Computed values

crystal  space group  method  mean linear thermal expansivity at 300 K calculated with a machine-learned force field (MLFF) [ppm/K]  average coefficient of linear thermal expansion between 300 and 1000 K from a machine-learned interatomic potential [ppm/K]  Grüneisen γ (300 K, ML potential)  axial thermal expansivity along a at T = 300 K using a machine-learned force field [ppm/K]  αb (300 K, MLIP) [ppm/K]  linear thermal expansion coefficient αc at 300 K calculated with a machine learning interatomic potential [ppm/K]
Ta4SiO12  I-4  PET-OMAD, quasi-harmonic to first order (on a structure that the potential relaxed and DFT didn't)  1.3  2.3  0.24  1.6  1.6  0.7